When a loss peak (mostly the symmetric C-H stretch of CH3 bonded to Si) in the infrared difference spectrum (after less before, reacting groups only, field normal to the surface, 20 cm-1 line width) of the step O-SiMe3* + GaMe3 → O-GaMe2* + SiMe4 (earlier: SiMe3(NMe2) binds at O-H and loses NMe2 as HNMe2) on α-cristobalite SiO2(101) surface with 4.9 single silanol groups per nm² (1.6 nm² cell) is calculated with r2SCAN+rVV10 (remark: such values missed their lab check in r2SCAN+rVV10; the product may have lower forms), the ω_harm is 3007 1/cm. We ran HSE06 at r2SCAN's lattice on the (W_Hf–Si_Hf) defect complex in monoclinic HfO2 (charge +1, C1 symmetry, local vibrational mode: the 2nd highest of 2, mainly a stretch of O-Si) (remark: its lab check passed, but had no case like this) and found that its harmonic vibrational wavenumber is 878 1/cm. We ran DFT-PBEsol on the band of the symmetric Si-H stretch of SiH2 bonded to Cl and Si (one mode per cell) at the reacting site after the step SiH2Cl2(g) → SiH2Cl* + Cl* (at two neighbouring top atoms (bare Si and bare Si)) on otherwise H-terminated Si(111) (1.2 nm² cell) (remark: the product may have lower forms) and found that its ω_harm is 2131 1/cm.